Calculated properties

Crystal, Functional, Remark, Ni–S bond length to the nearest neighbor (q = -1) [Å], "Atomic charge of Ni by Bader partitioning, total charge -1 [e]", H–S bond length to the nearest neighbor (q = -1) [Å], Height of the H atom above the outermost atomic plane (q = -1) [Å], "Atomic charge of H by Bader partitioning, total charge -1 [e]", net spin polarization N_↑ − N_↓ in the -2 charge state [μ_B]
Ni on Mo's site beside an adatom of H in free-standing monolayer 2H-MoS2, DFT-HSE06, "such sites, shapes and spins missed their lab check", 2.18, 0.53, 1.35, 1.13, -0.02, 1